Calculated properties

W(110) clean surface, reaction F* + SiF3* → SiF4 (ligand's removal by a reducing agent's fragment; following SiF4 → SiF3* + F*; the grafted Si is bonded to three W of the surface), 1.13 nm² cell by r2SCAN+rVV10 (remark: not checked against measurements; the saddle covers only part of the step) => activation energy 0.67 eV, reverse reaction barrier measured from an intermediate 0.50 eV
ZnO(10-10)-supported Co_2 (clean surface, wurtzite phase), lowest form found, unreacted with the surface by DFT (PBEsol) (remark: the same calculation in r2SCAN+rVV10 missed its lab check; rests on an intact structure that is metastable against reacting with the surface) => energy gain per atom on clustering of isolated adatoms (positive if clustering is favourable) 0.41 eV, detachment energy of one atom to an isolated adatom 0.81 eV, E_form per atom (vs. bulk metal) 2.38 eV, mean adsorption energy per atom relative to free atoms (positive = exothermic) 3.44 eV